Within DFT-PBEsol, tetragonal AuRbS2 (space group #127) is found to have a volume of 26.0 Å³ per atom. Within HSE12, orthorhombic Pd2CaAsP3 (space group #44) ((001) plane strained biaxially by -1.2%) is found to have a volume of 19.3 Å³ per atom. monoclinic Ga2S2Se (space group #9) ((001) plane strained biaxially by -3%) was studied in DFT-r2SCAN, where its volume equals 22.2 Å³ per atom. trigonal WNbSiC3 (space group #156) ((10-10) plane strained biaxially by -0.8%) was studied in r²SCAN-L, where its volume equals 12.3 Å³ per atom. Within vdW-DF-cx, tetragonal SnCdLiNaTe4 (space group #82) is found to have a volume of 35.2 Å³ per atom. monoclinic In2Al2GaBAs6 (space group #8) was studied in PET-OMat-S+D3(BJ) (machine-learned potential), where its volume equals 22.8 Å³ per atom. Within r²SCAN+SOC, monoclinic CdInAs2 (space group #10) is found to have a volume of 24.2 Å³ per atom. Within HISS, orthorhombic WVO5 (space group #38) is found to have a volume of 12.3 Å³ per atom. Within DFT-r2SCAN, Cd2Zn3O5 (space group Cm) (+1.2% uniaxial strain along [100]) is found to have a volume of 13.4 Å³ per atom. Within PET-OMat-S (machine-learned potential), cubic RuMoVTa (space group #216) is found to have a volume of 15.2 Å³ per atom. rhombohedral ordered LiMg0.5Zn0.5H3 (space group #146) (at 3 GPa) was studied in DFT-HSE06, where its volume equals 8.3 Å³ per atom. Within DFT-r2SCAN, monoclinic Zn3BeTe3S (space group #8) is found to have a volume of 24.5 Å³ per atom.